- Li₂AuSn(110) surface (space group F4̄3m), 6.8 Å film: PBEsol computed Eg 0.00 eV